Simulation summary

hafnium dioxide in Pca2_1, Si interstitial (Si_i) | r2SCAN with HSE06 band edges | transition level ε(+4/+2) measured from the VBM 3.92 eV | transition level ε(+4/+2) measured down from the CBM 2.16 eV | transition level ε(+2/0) measured from the VBM 4.29 eV | transition level ε(+2/0) measured down from the CBM 1.80 eV | transition level ε(0/-2) measured from the VBM 4.81 eV | transition level ε(0/-2) measured down from the CBM 1.27 eV